DFT results

At the DFT (r2SCAN) level, an O atom (bonded to 1 In and 2 Ga at 1.82 to 2.35 Å) in low-density a-InGaZnO₄ model with ρ = 4.75 g·cm⁻³ (melt-quench model no. 8, without defects) (remark: such values missed their lab check; a learned potential made the glass) shows a ¹⁷O QCC (C_Q) of 4.82 MHz and a η (EFG) of 0.20. At the HSE06 on r²SCAN geometries level, an O atom (bonded to 3 Ga; to 3 Ga and 1 Zn without the defect; 3.98 Å from the defect) at an O vacancy holding one H (charge -1; as H on metal; the missing O was bonded to 3 Ga; nearest metals Ga at 1.8 Å, Ga at 2.0 Å, Ga at 2.3 Å, In at 2.8 Å and Ga at 2.9 Å) in amorphous In-Ga-Zn-O (In:Ga:Zn = 1:4:1) (remark: such values missed their lab check; a learned potential made the glass; metals trap two of the electrons, and in HSE06 such forms are almost never as stable as charge +1; includes a lasting rearrangement of the glass) shows a ¹⁷O QCC (C_Q) of 3.36 MHz. According to LAK on r²SCAN geometries, an O atom (bonded to 1 In and 2 Ga at 1.86 to 2.13 Å) in amorphous In-Ga-Zn-O (In:Ga:Zn = 1:3:2) (melt-quench model no. 7, without defects) (remark: such values missed their lab check; a learned potential made the glass) has a ¹⁷O QCC (C_Q) of 3.77 MHz.